Computed values

| crystal | space group | system | experiment | method | remark | result |
|---|---|---|---|---|---|---|
| beta-Ga2O3 | C2/m | - | band gap = 4.9 eV (monoclinic) | PBE | - | theoretical band-gap energy 2.01 eV |
| Ag₂CO₃ (silver carbonate) | P2₁/m, #11 | - | - | PBEsol | - | theoretical E_g^dir 1.165 eV |
| B20 manganese monosilicide(0 0 1) surface | - | slab thickness = 4.5 Å | - | r²SCAN | - | total magnetic moment per atom 1.28 μB per atom |
| blue gold (AuIn₂) | - | (1 1 0) surface plane, slab thickness = 11.6 Å | - | LDA (VWN) | doubtful | density of electronic states g(E) within roughly 0.2 eV on either side of the Fermi level 0.404 states/eV per atom |
| Ge₃Si(11-20) surface | P3m1, #156 | H-terminated 5.9 Å slab | - | PW91 | - | electron affinity χ 3.09 eV |
| SnGe₇Si₂ | Cm, #8 | P on the Ge site (P_Ge) (site 4 of 7), site fraction 1/21 | - | PBE | doubtful: it includes the strain energy of another functional's geometry | ΔE_sub 0.53 eV |
| 1T-tantalum disulfide | - | two-dimensional crystal, 2-layer-thick film | - | r2SCAN+rVV10 | - | density of electronic states g(E) within roughly 0.2 eV on either side of the Fermi level 0.470 states/eV per atom |
| cadmium dolomite (MgCdC₂O₆) | - | Al on the C site (Al_C), site fraction 1/8 | - | PBE | - | net magnetic moment of the simulation cell (spin only) 0.999 Bohr magnetons; highest spin magnetic moment among all atomic sites 0.203 Bohr magnetons |